Within DFT (PBEsol), hcp Ti (30-31)[1-210] symmetric tilt grain boundary (remark: the same calculation in r2SCAN missed its lab check; may depend on the cell's size) is found to have a GBE (grain boundary energy) of 0.586 J m⁻².